DFT results

Within GGA-PBEsol, NaAgHgO2 (I4mm) (at 7.5 GPa) (remark: doubtful) is found to have a minimum first-shell coordination distance d$_{min}$ of Hg of 1.992 Å and a maximum first-shell Hg–neighbour separation r$_{max}$ of 2.044 Å.